Computed values

PBE+D3(BJ) gives rhombohedral InGaSe<sub>2</sub> [R3m, No. 160] a hole mass (harmonic mean over directions) of 0.129 m_e.
PBE+D3 gives tetragonal MgZnTe<sub>2</sub> [P-4m2, No. 115] a hole mass (harmonic mean over directions) of 0.297 m_e and an energy of mixing from ZnTe and MgTe in the F-43m structure of 14.55 meV/atom.
PBE gives rhombohedral InAlS<sub>3</sub> [R3c, No. 161] a hole mass (harmonic mean over directions) of 0.688 m_e.
PBEsol gives In2Al3As5 [Imm2] a hole mass (harmonic mean over directions) of 0.358 m_e, a shear modulus (Hill average) of 33.82 GPa, a Young's modulus (Hill average) of 86.48 GPa, a highest zone-centre vibration of the computed cell of 355.5 cm⁻¹, a Poisson's ratio (Hill average) of 0.278 and a Vickers hardness (empirical estimate) of 5.107 GPa.
PBE+D3(BJ) predicts that InTeI [P21/c] has a hole mass (harmonic mean over directions) of 0.533 m_e.
PBEsol+D3(BJ) predicts that cubic Zn<sub>4</sub>TeSe<sub>3</sub> [P-43m, No. 215] has a hole mass (harmonic mean over directions) of 0.180 m_e.
PBE gives cubic BaPbTiSnO<sub>6</sub> [F-43m, No. 216] (remark: doubtful) a hole mass (harmonic mean over directions) of 1.346 m_e.
PBE+D3 predicts that a sheet of orthorhombic BiSbS<sub>2</sub>I<sub>2</sub> [Pmn2<sub>1</sub>, No. 31] (1-layer slab) (remark: doubtful) has a hole mass (harmonic mean over directions) of 0.908 m_e.
AM05 gives hexagonal SiO<sub>2</sub> [P6<sub>3</sub>22, No. 182] a hole mass (harmonic mean over directions) of 1.715 m_e.
PBEsol predicts that AlGa3F12 [Im-3m] (remark: doubtful) has a hole mass (harmonic mean over directions) of 3.237 m_e.
r2SCAN predicts that orthorhombic SrPbZrTiO<sub>6</sub> [Pmm2, No. 25] has a hole mass (harmonic mean over directions) of 0.574 m_e.
rSCAN gives cubic CsKTeCl<sub>6</sub> [F-43m, No. 216] a hole mass (harmonic mean over directions) of 2.400 m_e.
PBE predicts that cubic Al<sub>4</sub>AsP<sub>3</sub> [P-43m, No. 215] has a hole mass (harmonic mean over directions) of 0.313 m_e, a shear modulus (Hill average) of 44.99 GPa, a Young's modulus (Hill average) of 113.4 GPa, a highest zone-centre vibration of the computed cell of 415.5 cm⁻¹, an energy of mixing from AlP and AlAs in the F-43m structure of 6.092 meV/atom and a Poisson's ratio (Hill average) of 0.260.
WC gives LaGe2NbO8 [I-4m2] (remark: doubtful) a hole mass (harmonic mean over directions) of 0.844 m_e.
rev-vdW-DF2 predicts that Hf3SSe5 [R3] has a hole mass (harmonic mean over directions) of 0.303 m_e.
r²SCAN+D3(BJ) predicts that 1T-HfS<sub>2</sub> [P-3m1, No. 164] has a hole mass (harmonic mean over directions) of 0.781 m_e.
RPBE gives ScInGa2O6 [Cm] (remark: doubtful) a hole mass (harmonic mean over directions) of 1.942 m_e.
LDA gives a sheet of alpha-PtO2 [P-3m1] (4 layers) a hole mass (harmonic mean over directions) of 1.950 m_e.
LDA predicts that PbSi5C6 [Cm] has a hole mass (harmonic mean over directions) of 0.641 m_e.
vdW-DF-cx predicts that orthorhombic HfSn<sub>2</sub>GeO<sub>8</sub> [Immm, No. 71] has a hole mass (harmonic mean over directions) of 1.695 m_e.
r²SCAN+D3(BJ) predicts that a sheet of rhombohedral Hf<sub>3</sub>S<sub>5</sub>Se [R3, No. 146] (1-layer slab) has a hole mass (harmonic mean over directions) of 0.261 m_e.
PBE gives rhombohedral SnGeBi<sub>2</sub>Sb<sub>2</sub>S<sub>8</sub> [R3m, No. 160] a hole mass (harmonic mean over directions) of 0.708 m_e.
r²SCAN+rVV10 gives a sheet of orthorhombic WMoS<sub>4</sub> [Pmmn, No. 59] (1-layer slab) (remark: doubtful) a hole mass (harmonic mean over directions) of 2.777 m_e.
PBE gives monoclinic NaLi<sub>2</sub>Bi<sub>3</sub>S<sub>6</sub> [C2/m, No. 12] (remark: doubtful) a hole mass (harmonic mean over directions) of 1.397 m_e.
rev-vdW-DF2 predicts that a sheet of 2H-MoTe2 [P63/mmc] (3 layers) (remark: doubtful) has a hole mass (harmonic mean over directions) of 1.685 m_e.
PBEsol+D3(BJ) gives trigonal SiSSe [P3m1, No. 156] a hole mass (harmonic mean over directions) of 0.518 m_e.
PBE+D3(BJ) predicts that a sheet of monoclinic Mo<sub>2</sub>SSe<sub>3</sub> [Cm, No. 8] (3 layers thick) has a hole mass (harmonic mean over directions) of 0.952 m_e.
LAK gives MgCl2 [Pna21] (remark: doubtful) a hole mass (harmonic mean over directions) of 4.882 m_e.
LDA gives monoclinic Sn<sub>2</sub>Ge<sub>6</sub>SeS<sub>7</sub> [Cm, No. 8] a hole mass (harmonic mean over directions) of 0.472 m_e.
PBEsol gives monoclinic CsH<sub>2</sub>AsO<sub>4</sub> [P2<sub>1</sub>/m, No. 11] (remark: doubtful) a hole mass (harmonic mean over directions) of 5.403 m_e.
PBEsol predicts that trigonal Cs<sub>3</sub>RbIrCuC<sub>4</sub> [P3m1, No. 156] has a hole mass (harmonic mean over directions) of 0.588 m_e and an energy of mixing from Rb4IrCuC4 and Cs4IrCuC4 in the P-3m1 structure of 4.150 meV/atom.
r²SCAN+D3(BJ) gives a sheet of rhombohedral InGaSSe [R3m, No. 160] (2 layers thick) (remark: doubtful) a hole mass (harmonic mean over directions) of 3.447 m_e.